## freestanding Hf₀.₅Zr₀.₅O₂ membrane with (100) faces and 5 cation layers, derived from the monoclinic P21/c polymorph, Hf/Zr/Hf/Zr plane sequence, bare faces
r²SCAN+rVV10 results
remark: not checked against measurements
average bond length of 2-fold coordinated O at the surface with the lower vacuum level: 2.04 Å
average Bader charge of 2-fold cation-coordinated oxygen at the lower-vacuum-level surface: -1.27 e
average bond length of 3-fold coordinated O at the surface with the lower vacuum level: 2.08 Å
average Bader charge of 3-fold cation-coordinated oxygen at the lower-vacuum-level surface: -1.30 e

## slab model of the orthorhombic Pca21 ZrO₂ (101) surface (free-standing, 16 cation layers), without surface passivation, polar axis along [001], surfaces designated by the film's polarization as cut
r²SCAN+rVV10 results
remark: not checked against measurements; the film left that phase as it relaxed, and what it became depends on the search
mean cation–O bond length for 2-coordinate O on the negatively polarized surface: 2.03 Å
average Bader charge of O bonded to 2 cations at the negative polar face: -1.26 e
mean cation–O bond length for 3-coordinate O on the negatively polarized surface: 2.12 Å
average Bader charge of O bonded to 3 cations at the negative polar face: -1.32 e

## freestanding HfO₂ membrane with (110) faces and 7 cation layers, derived from the monoclinic P21/c polymorph, bare surfaces
r²SCAN+rVV10 results
remark: not checked against measurements
average bond length of 2-fold coordinated O at the surface with the lower vacuum level: 1.98 Å
average Bader charge of 2-fold cation-coordinated oxygen at the lower-vacuum-level surface: -1.25 e
average bond length of 3-fold coordinated O at the surface with the lower vacuum level: 2.10 Å
average Bader charge of 3-fold cation-coordinated oxygen at the lower-vacuum-level surface: -1.31 e

## free-standing TiO₂(001) thin film (rutile, P42/mnm, 10 cation layers), (2×2) cell, 4 H₂O(ads)/84 Å² on each side
r²SCAN+rVV10 results
remark: not checked against measurements
average metal–oxygen bond distance for surface O bonded to 2 cations: 1.82 Å
average Bader charge on surface O atoms bonded to 2 cations: -1.08 e
average bond length of surface OH bonded to 1 metal atom: 1.88 Å
average q_Bader of surface OH bound to 1 cation: -0.60 e
average M–OH bond length for surface OH coordinated to 2 cations: 2.02 Å
average Bader charge of surface OH bonded to 2 cations: -0.64 e